First-principles data

rev-vdW-DF2 predicts that atomic H adsorbed on Ru(0001) precovered with 1.3 (Cp) per nm² (1.59 nm² cell) has a nearest surface Ru distance from adsorbate H of 1.90 Å.